According to r2SCAN, intermetallic LaPt₅ (No. 191) has a calculated electronic band gap E_g with SOC included of 0.00 eV. In experiments on LaPt5 (P6/mmm), the band gap is 0 eV (CaCu5 type, a metal, no gap).
At the r2SCAN level, NaIO₂F₂ (No. 63) shows a ⟨q_Bader⟩(Na) of 0.91 e, a ⟨q_Bader⟩(I) of 2.82 e, a ⟨q_Bader⟩(O) of -1.13 e and a ⟨q_Bader⟩(F) of -0.74 e.
At the r2SCAN level, Na2S2O8 (P-1) shows a S–O nearest-neighbor distance of 1.45 Å, an O–O nearest-neighbor distance of 1.48 Å and a Na–O nearest-neighbor distance of 2.35 Å.
According to r2SCAN+rVV10, KLiThTe3 (Cmcm) has an unsigned quadrupole coupling constant (QCC) of Li of 0.031 MHz, a highest nuclear quadrupole resonance frequency of lithium of 0.016 MHz, a V_zz(Th) of 8.23 ×10²¹ V/m², a Th-site field-gradient asymmetry parameter of 0.93, an unsigned quadrupole coupling constant (QCC) of Th of 619 MHz and a highest nuclear quadrupole resonance frequency of thorium of 165 MHz.
At the r2SCAN level, intermetallic Ir₂AuZn₄ (No. 65) shows a bare Drude plasma energy of 5.13 eV, a lowest bare plasma energy over all polarisations of 3.25 eV, a lowest bulk plasmon energy of 13.37 eV, a plasmonic figure of merit −ε′/ε″ at 633 nm of 0.18, a solar absorptance α_s (opaque) of 42 % and a visible transmittance T_vis at a film thickness of 10 nm of 39 %.
According to r2SCAN+rVV10, CuC6H8O4·2H2O (P-1) has a calculated smallest valence-to-conduction band separation at the same k-point of 2.21 eV.
According to r2SCAN, ZrTiSnC (zirconium titanium tin carbide) (No. 164) has a n(Sn 5p) per atom summed over filled states of 2.8, a Sn 5p-band center vs. E_F (occupied states) of -3.23 eV, a n(C 2p) per atom summed over filled states of 3.3 and a C 2p-band center vs. E_F (occupied states) of -3.50 eV.
According to r2SCAN shifted to the HSE06 gap with spin–orbit coupling, PbTaNbO6 (P-31c) has a static index of refraction (electronic only) of 2.20, an electronic part of the relative permittivity (ε_el) of 4.86, a n at 589 nm of 2.28, a long-wavelength birefringence of 0.046, a 589 nm birefringence of 0.040 and a constringence of 21.
At the r2SCAN level, BaMg₂(BO₃)₂ (No. 2) shows a second-order elastic constant C45 of 3.3 GPa, a second-order elastic constant C46 of 1.3 GPa and a second-order elastic constant C56 of -2.5 GPa.
According to r2SCAN, intermetallic Y₃Pt₃Al (No. 63) has a bare plasma frequency ω_pl of 3.36 eV, a v_F,rms of 4.37 ×10⁵ m/s, a ρλ of 20.8 ×10⁻¹⁶ Ω m², a smallest principal plasma frequency of 2.27 eV, a largest intraband plasma frequency of 4.73 eV and a ρλ product along the best axis of 11.8 ×10⁻¹⁶ Ω m².
At the r2SCAN level, intermetallic SrMg₂Al (No. 63) shows a 450 nm reflectance of 70 %, a 550 nm reflectance of 70 %, a 633 nm reflectance of 68 % and a 650 nm reflectance of 67 %.
According to r2SCAN+U, NiScF6 (R-3) has a formation energy relative to the convex hull of 31 meV per atom and a crystallographic density D_x of 3.48 g/cm³.
According to r2SCAN+rVV10, Sr₃GeTe₄ (No. 31) has a n(Ge 4s) per atom summed over filled states of 1.9, an occupied Ge 4s band centre relative to the VBM of -6.66 eV, a n(Ge 4p) per atom summed over filled states of 2.1, a n(Te 5s) per atom summed over filled states of 1.8, an occupied Te 5s band centre relative to the VBM of -10.00 eV and a n(Te 5p) per atom summed over filled states of 5.1.
According to r2SCAN, intermetallic ScMgZrRu (No. 99) has a n(Sc 3d) per atom summed over filled states of 1.9, a Sc 3d-band center vs. E_F (occupied states) of -1.84 eV, a n(Zr 4d) per atom summed over filled states of 3.2, a Zr 4d-band center vs. E_F (occupied states) of -1.98 eV, a n(Ru 4d) per atom summed over filled states of 7.4 and a Ru 4d-band center vs. E_F (occupied states) of -2.52 eV.
According to r2SCAN, Hf₃Ru₃Ge₂Si (No. 189) has an elastic shear modulus of 109 GPa, a Young modulus of 277 GPa, a Poisson's ratio (μ) of 0.28, a crystallographic density D_x of 11.7 g/cm³, a hydrostatic bulk modulus of 206 GPa and a universal anisotropy factor A_U of 0.08.
According to r2SCAN, Sc2BiS (R-3m) has a n(S 3p) per atom summed over filled states of 4.8 and a S 3p-band center vs. E_F (occupied states) of -5.47 eV.
At the r2SCAN level, ErYO₂(OH)₂ (No. 6) shows an electron m* (∥ b) of 0.41 m₀, a conduction-band effective mass 8° off the bc-plane normal of 0.51 m₀ and an electron effective mass along a direction 8° from [001] of 0.59 m₀.
At the r2SCAN level, intermetallic Y₂Zn₃Ga₄Al (No. 115) shows a volume-specific absorption cross-section σ_abs/V of a small sphere in H₂O (400–700 nm) of 11 μm²/μm³ and a volume-specific absorption cross-section σ_abs/V of a small sphere in H₂O (700–1350 nm) of 4.2 μm²/μm³.
At the r2SCAN+rVV10 level, C24H18CuN8O2 (P-1) shows a ratio of bulk modulus to shear modulus of 2.21, a compressional wave velocity of 4.01 km s⁻¹, a transverse speed of sound of 2.13 km s⁻¹, a Debye-averaged speed of sound of 2.38 km s⁻¹, a T_Debye of 336 K and a κ_min of 1.0 W/m·K.
At the r2SCAN+U level, Na₆NiF₈ (sodium nickel fluoride) (No. 225) shows a density of states effective mass for electrons of 6.0 m₀, an effective density of states for electrons at T = 300 K of 3.7e+20 per cm³, an energy separation to the next conduction band of the same spin of 0.07 eV, an E_CBM(opposite spin) − E_CBM of 0.27 eV, an effective mass of a hole (m*_h) of 27 m₀ and a DOS effective mass m*_DOS (holes) of 33 m₀.
According to r2SCAN, Sc2Co7 (C2/m) has an on-site magnetic moment m_Sc of -0.36 μB.
According to r2SCAN, intermetallic Ca₂Pd₃PtSn₄ (No. 115) has a crystallographic density D_x of 7.96 g/cm³.
According to r2SCAN, Gd₃GaN (gadolinium gallium nitride) (No. 221) has a Bader volume averaged over Gd sites of 19.8 Å3, a Bader volume averaged over Ga sites of 37.4 Å3 and a Bader volume averaged over N sites of 14.0 Å3.
At the r2SCAN level, Ca₂Rh₄ZnSb₃ (calcium rhodium zinc antimonide) (No. 115) shows a volume of 20.2 Å³ per atom.
According to r2SCAN, intermetallic Mg₁₀Zn₃Ga₃ (No. 189) has a V_zz(Zn) of 2.34 ×10²¹ V/m², a Zn-site field-gradient asymmetry parameter of 0.14, an unsigned quadrupole coupling constant (QCC) of Zn of 6.90 MHz, a highest nuclear quadrupole resonance frequency of zinc of 2.06 MHz, a V_zz(Ga) of 5.93 ×10²¹ V/m² and a Ga-site field-gradient asymmetry parameter of 0.58.
At the r2SCAN level, intermetallic Ca₅LaGa₆ (No. 65) shows a ⟨q_Bader⟩(Ca) of 1.31 e, a ⟨q_Bader⟩(La) of 1.22 e and a ⟨q_Bader⟩(Ga) of -1.29 e.
According to r2SCAN, CaRuO4 (I41/amd) has a mean local plus induced spin moment per Ru atom of 1.89 μB.
According to r2SCAN, Ti₄C₃As (No. 194) has a mean interband ε″ (800–2500 nm) of 37.
At the r2SCAN level, VFe₁₁Si₄ (vanadium iron silicide) (No. 166) shows a normalized volume derivative of the magnetic moment, (V/M)(dM/dV) of 2.26 and a hydrostatic bulk modulus of 165 GPa.
At the r2SCAN level, MgRh3Ga2 (P4/mmm) shows a Rh–Ga nearest-neighbor distance of 2.55 Å and a Mg–Rh nearest-neighbor distance of 2.70 Å.
According to r2SCAN+U, Co₃CrO₈ (cobalt chromium oxide) (No. 9) has a volume of 9.6 Å³ per atom.
According to r2SCAN+rVV10, InNF (No. 12) has a volume of 20.8 Å³ per atom.